Computed values

AlN(10-10), with one NH2 on each top Al and one H on each top N, after adsorbing 1.1 HF per nm², 0.93 nm² cell by r²SCAN+rVV10 (remark: from a provisional projection) => mean ICOHP for H-N pairs where the added H binds to 1 N -8.79 eV, ⟨ICOBI⟩(H–N), added H, CN_N = 1 0.90
initially bare β-Si3N4(10-10), after adsorbing 0.8 HCl per nm², 1.32 nm² cell by r²SCAN+rVV10 (remark: a rebuilt layer, which a real surface needn't reach; from a provisional projection) => mean ICOHP for H-N pairs where the added H binds to 1 N -8.62 eV, ⟨ICOBI⟩(H–N), added H, CN_N = 1 0.81